Calculated properties

When Ni₂Rh (I4/mmm, no. 139) is calculated with DFT (r2SCAN), the energy of formation is 0.02 eV per atom.

We ran DFT (r2SCAN) on RbLiP₂O₆ (Fdd2, no. 43) and found that its net moment is 0.00 μB per atom.

We ran hybrid DFT (HSE06) on KMnI₃ (P2₁/c, no. 14) and found that its largest atomic moment is 4.49 μB, its magnetisation is 0.00 T and its lead of parallel spins over the best other order is -24 meV per magnetic atom.

We ran DFT (r2SCAN) on TbRh₂Ge₂ (I4/mmm, no. 139) and found that its energy of formation is -0.97 eV per atom.